Simulation summary

At the harmonic transition-state theory on rev-vdW-DF2 level, SiH3Cl* → SiH2Cl* + H* on CoSi(100) (Co/Si-terminated) with 1.3 nm⁻² of preadsorbed N,N'-diisopropylacetamidinate (1.56 nm² cell, iPr-amd: N,N'-diisopropylacetamidinate) (remark: this method missed its lab check on clean surfaces' barriers; it may split as it lands) shows a log10 of the forward rate constant in s⁻¹ (200 °C) of 10.8, a log10 of the forward rate constant in s⁻¹ (300 °C) of 11.2 and a log10 of the forward rate constant in s⁻¹ (400 °C) of 11.6.